Cu2HfTe3 (C2/m, No. 12) by DFT-PBE => heat of formation -0.47 eV per atom
SnB2O3F2 (P31m) by DFT-PBE => heat of formation -2.34 eV per atom